Simulation summary

Task: estimate the rVV10 result for NbSiC2 [#186] (fixed TiSiC2 cell).
Answer: DOS near E_F (about ±0.2 eV) 0.374 states/eV per atom

Q: What does DFT (PBEsol) give for ordered W0.5Mo0.5N [#187] (under +3.6% shear between [1-100] and [0001])?
A: The DOS near E_F (about ±0.2 eV) is 0.432 states/eV per atom, the strain energy E_s is 12.15 meV atom⁻¹ and the stress in shear is 10.67 GPa.

Task: estimate the rev-vdW-DF2 result for ordered Ti0.5Zr0.5S2 [#187] (remark: doubtful).
Answer: DOS near E_F (about ±0.2 eV) 0.297 states/eV per atom

Q: What does DFT (PBE) give for PtCu3Al [#160]?
A: The DOS near E_F (about ±0.2 eV) is 0.383 states/eV per atom, the direction-averaged ω_p is 6.542 eV, the intraband plasma energy for polarisation parallel to the basal plane is 7.072 eV, the unscreened plasma frequency along c is 5.325 eV, the direction-averaged resistivity scaling figure of merit (ρ_0λ) is 8.892 10⁻¹⁶ Ω m² and the ρλ figure of merit for basal-plane transport is 7.459 10⁻¹⁶ Ω m².